Calculated properties

rhombohedral Mg₃Mn₂O₅ (space group R-3m), double counting: following, bands: pbesol, kelvin: 600; PBEsol+DMFT at 600 K, paramagnetic; Eg (DMFT, paramagnetic): 4.5 eV; maximum persistent local moment μ_loc (one Cartesian component, paramagnetic DMFT): 4.85 μB; largest DMFT instantaneous on-site magnetic moment (z component): 4.86 μB
rhombohedral nickel sesquioxide (space group R-3), double counting: following, bands: r2scan, kelvin: 600; r2SCAN+DMFT at 600 K, paramagnetic; Eg (DMFT, paramagnetic): 1.2 eV; maximum persistent local moment μ_loc (one Cartesian component, paramagnetic DMFT): 1.74 μB; largest DMFT instantaneous on-site magnetic moment (z component): 1.83 μB
Mn2ZrO4 (space group P4122), double counting: following, bands: pbesol, kelvin: 600; PBEsol+DMFT at 600 K, paramagnetic; Eg (DMFT, paramagnetic): 3.7 eV; maximum persistent local moment μ_loc (one Cartesian component, paramagnetic DMFT): 4.84 μB; largest DMFT instantaneous on-site magnetic moment (z component): 4.86 μB
monoclinic Al₃NiO₅ (space group P2/m), double counting: following, bands: r2scan, kelvin: 600; r2SCAN+DMFT at 600 K, paramagnetic; Eg (DMFT, paramagnetic): 0.0 eV
Bi4Fe3O12 (space group I-43d), double counting: following, bands: pbesol, kelvin: 600; PBEsol+DMFT at 600 K, paramagnetic; Eg (DMFT, paramagnetic): 0.7 eV; maximum persistent local moment μ_loc (one Cartesian component, paramagnetic DMFT): 3.79 μB; largest DMFT instantaneous on-site magnetic moment (z component): 3.91 μB
VB2O4 (space group P21), double counting: following, bands: pbesol, kelvin: 600; PBEsol+DMFT at 600 K, paramagnetic; Eg (DMFT, paramagnetic): 3.6 eV; maximum persistent local moment μ_loc (one Cartesian component, paramagnetic DMFT): 2.96 μB; largest DMFT instantaneous on-site magnetic moment (z component): 3.02 μB
tetragonal CrMoO₆Ti (space group P4₂nm), double counting: following, kelvin: 600; PBEsol+DMFT at 600 K, paramagnetic; Eg (DMFT, paramagnetic): 0.6 eV; maximum persistent local moment μ_loc (one Cartesian component, paramagnetic DMFT): 2.90 μB; largest DMFT instantaneous on-site magnetic moment (z component): 3.08 μB
orthorhombic Al₃MoO₆ (space group Pna2₁), double counting: following, bands: r2scan, kelvin: 600; r2SCAN+DMFT at 600 K, paramagnetic; Eg (DMFT, paramagnetic): 2.2 eV; maximum persistent local moment μ_loc (one Cartesian component, paramagnetic DMFT): 2.85 μB; largest DMFT instantaneous on-site magnetic moment (z component): 2.99 μB
monoclinic Fe₄MgO₅ (space group C2/m), double counting: following, bands: pbesol, kelvin: 600; PBEsol+DMFT at 600 K, paramagnetic; Eg (DMFT, paramagnetic): 2.5 eV; maximum persistent local moment μ_loc (one Cartesian component, paramagnetic DMFT): 3.86 μB; largest DMFT instantaneous on-site magnetic moment (z component): 3.87 μB